{"compound": "wurtzite gallium nitride", "space_group": "P6₃mc, no. 186", "system": "F at an interstitial site neighboring substitutional B on the Ga site, charge -1, C3v symmetry, local vibrational mode: the 4th highest of 7, mostly of atoms other than the defect's F and B", "method": "r2SCAN", "remark": "may lie within the host's longitudinal optical band", "modal KE fraction (N neighbour, 2.16 Å from defect F)": 0.32, "kinetic energy distribution (KED) fraction for the more strongly contributing of 2 N atoms located 1.63 Å from the defect B": 0.12, "modal KE fraction (N neighbour, 1.62 Å from defect B)": 0.12, "proportion of the vibrational mode's kinetic energy carried by an N neighbour 1.63 Å away from the B of the defect (lesser share of 2 such neighbours)": 0.10, "mode kinetic energy fraction on the top contributor of 3 nearby N atoms": 0.09, "squared amplitude of the normalised mass-weighted eigenvector on a nearby N atom (2nd largest value among 3 such atoms)": 0.09}
{"compound": "3C-silicon carbide", "system": "substitutional P on the Si site neighboring C on the Si site, 3C polytype, charge +1, Cs symmetry, local vibrational mode: the 2nd highest of 6, mostly of atoms other than the defect's C and P, in a phonon gap", "method": "r2SCAN", "squared amplitude of the normalised mass-weighted eigenvector on a C atom 1.81 Å from the defect P, larger of 2 such values": 0.17, "fraction of the mode's kinetic energy on one C atom 1.67 Å from the defect C atom": 0.16, "fraction of the mode's kinetic energy on one C atom 1.69 Å from the defect C atom": 0.10, "fraction of the mode's kinetic energy on a nearby C atom": 0.10, "fraction of the mode's kinetic energy on a C atom 1.81 Å from the defect's P atom (smaller fraction of 2 such atoms)": 0.06, "fractional contribution of the defect's carbon atom to the kinetic energy of the mode": 0.04}